Simulation summary

c-indium(III) oxide, W_i by DD-RSH-CAM (remark: this charge state isn't settled) → nearest-neighbour distance dNN of W (neighbour: O), charge +6 1.84 angstrom, nearest-neighbour distance dNN of W (neighbour: O), charge +5 1.89 angstrom, nearest-neighbour distance dNN of W (neighbour: O), charge +4 1.82 angstrom, nearest-neighbour distance dNN of W (neighbour: O), charge +3 1.95 angstrom